Calculated properties

We ran DFT-PBE on BCNiY in P4/nmm and found that its cell volume per atom is 12.2 A^3/atom.